Calculated properties

PdCo2Te6 (No. 162) by r²SCAN+rVV10 => magnetic moment 0.00 μ_B/atom
skutterudite Co2Ge3S3 by r²SCAN => magnetic moment 0.00 μ_B/atom